{"formula": "Y4TaN5", "sg": "I4", "case": "(110) surface, 21.1 Å film", "xc": "r2SCAN+D3(BJ)", "remark": "doubtful: it includes the strain energy of another functional's geometry", "surface energy per unit area [J/m²]": 2.2}